Formula	Symmetry	System	Theory	Hole mass (harmonic mean over directions) [m_e]	Energy relative to the unstrained cell [meV/atom]	Mean in-plane stress, positive in tension [GPa]
InAlO₃	P6₃/mmc, No. 194	-1% biaxial strain in the (0001) plane	GGA-PBEsol	1.529	2.350	-3.475